Compound  Symmetry  System  Theory  Change of the net moment by a vacancy [μB]
BeCdSn₂P₄ (beryllium cadmium tin phosphide)  No. 82  neutral Va_{Cd} defect  r2SCAN+rVV10  0.00
Ag₂HgSe₂ (silver mercury selenide)  No. 12  neutral Va_{Ag} defect  r2SCAN  0.00
CrTaO₄ (chromium tantalum oxide)  No. 109  neutral Va_{Ta} defect  r2SCAN  0.96
LaBN2  R-3c  neutral N vacancy  r2SCAN  0.00
orthorhombic K₃SbS₄  -  neutral Va_{S} defect  r2SCAN  0.00
LaSbTe  P4/nmm  neutral Te vacancy  r2SCAN+rVV10  0.00
brownmillerite-type Sr₂In₂O₅  -  neutral Va_{O} defect  r2SCAN  0.00
Hf₃SnO₈ (hafnium tin oxide)  No. 1  neutral Va_{O} defect  r2SCAN  0.00
CuNb3O8  P21/c  neutral O vacancy  r2SCAN  0.00
MgCdTe₂ (magnesium cadmium telluride)  No. 115  neutral Va_{Cd} defect  r2SCAN+rVV10  1.98
Sb₃Te  No. 63  neutral Va_{Te} defect  r2SCAN+rVV10  0.00
InAlN₂ (indium aluminum nitride)  No. 33  neutral Va_{N} defect  r2SCAN  0.00